* Ir(111)-supported Fe4 cluster, minimum-energy piled-up or vertical arrangement: r²SCAN+rVV10 r_min(Fe-Fe) within the cluster 2.35 Å, d_min(Ir_surf) 2.48 Å, cluster net charge from Bader analysis 1.54 e, Σm_Hirshfeld over the cluster atoms (spin only) 13.3 μB, adhesion energy relative to the free cluster frozen in its supported geometry (positive = bound) 9.90 eV
* quartz (silicon dioxide) (space group P3221), Hf atom occupying a Si lattice site adjacent to the Cu interstitial, charge 0, spin 1/2, about C1 symmetry, nucleus: O with 1 Si at 1.59 Å and 1 Hf at 1.93 Å, 4.04 Å from the atom with the most spin: r²SCAN on HSE06 geometries (remark: this charge is never the stable one) ¹⁷O quadrupolar coupling constant CQ -2.61 MHz, atomic spin population (Voronoi partitioning) 0.008 electrons
* formation of RhH2(GeH3)(CO)3 from RhH(CO)3 and GeH4 by gas-phase oxidative addition: ωB97X-D3(BJ) germanium–hydrogen distance across the broken bond in the product 2.54 Å, MBO of the broken Ge–H bond in the product 0.07, interatomic distance R(Rh-Ge) of the newly created bond in the product 2.44 Å, MBO of the newly formed Rh–Ge bond in the product 0.78, interatomic distance R(Rh-H) of the newly created bond in the product 1.58 Å, MBO of the newly formed Rh–H bond in the product 0.81
* Si(110), with one H on each top Si atom, etch step (*Si)(*SiH)2SiH + NF2(g) → (*Si)(*SiH)2Si• + NHF2(g) (NF2• taking H), 1.25 nm² cell: RPBE//r²SCAN+rVV10 (remark: not checked against measurements) energy change on adsorption of the intact reactant (negative if bound) 0.08 eV, ΔE_rxn with reactants and products at infinite separation 0.15 eV, reaction energy from separated reactants to adsorbed products 0.18 eV, E_des of the gaseous product -0.03 eV
* trigonal Al3Pd2 (space group P-3m1), freestanding 1.9 nm thick membrane with (10-10) surface orientation, made, thickness 16 atomic layers, two Al-terminated surfaces, T = 300 K, I ∥ [1-210]: DFT (r2SCAN) (remark: not checked against measurements) Sharvin conductance per unit width 11.3 G₀/nm, ballistic conductance normalised to cross-sectional area 0.462 ×10¹⁵ S/m², ballistic conductance per unit area normalised by its bulk value 0.858, σ/σ_bulk (same constant τ) 0.743
* Hf at the [1-210](10-12) STGB in hcp Ru (tilt axis [1-210], boundary plane (10-12)), 0.69 nm² per solute atom: DFT (r2SCAN) (remark: not checked against measurements) surface binding energy of the solute relative to a substitutional site in bulk Ru, negative for binding, at the most stable site on either fracture surface -1.12 eV
* gaseous SeMe(OSiMe3), name: methyl(trimethylsiloxo)selenium: PBE0-D3(BJ)//ωB97X-D3(BJ) (remark: not checked against measurements) vertical ionization potential 8.10 eV, adiabatic ionisation potential (AIP) 7.57 eV, adiabatic electron affinity (AEA) 0.74 eV, vertical detachment energy of the anion 2.61 eV
* interstitial H in amorphous In-Y oxide (In:Y = 5:1), charge +1, as a hydroxyl whose O is bonded to In at 2.18 Å, In at 2.28 Å, In at 2.34 Å, with the next O 1.47 Å from H: DFT (r2SCAN) (remark: a learned potential made the glass; this method's wavenumbers just missed their lab check) harmonic O-H stretching frequency 2399 cm^-1, d_O-H 1.031 Å, Bader charge on H 0.62 e